Simulation summary

We ran r2SCAN on Cl_O in a-InGaZnO4 (where the host O had one 1.82 Å bond to Ga and two bonds to In of 2.10 and 2.11 Å) (remark: a learned potential made the glass; not checked against measurements; one site in one model) and found that its energy change on filling the oxygen vacancy from ½Cl2 (charge 0 before and +1 after, Fermi level at the conduction band edge, negative if favourable) is -2.82 eV and its energy change on filling the oxygen vacancy from ½Cl2 (charge +2 before and +1 after, Fermi level at the conduction band edge, negative if favourable) is -2.57 eV.
We ran transition-state theory on optB88-vdW//r2SCAN+rVV10 on the reaction O-H* + Si3H8 → O-SiH(SiH3)2* + H2 on methylated amorphous SiO2 (a model of SiOCH), with 2.8 Si-CH3 and 1.4 OH per nm² (1.45 nm² cell, gas at 10 Pa) (remark: r2SCAN+rVV10 missed its lab check on sticking probabilities; one patch of a glass that a learned potential made; the slab may have a lower form) and found that its log10 of the net turnover frequency in s⁻¹ at 150 °C, neglecting competing reactions is -11.3, its log10 of the net turnover frequency in s⁻¹ at 250 °C, neglecting competing reactions is -9.2, its log10 of the net turnover frequency in s⁻¹ at 350 °C, neglecting competing reactions is -7.8 and its log10 of the net turnover frequency in s⁻¹ at 450 °C, neglecting competing reactions is -6.8.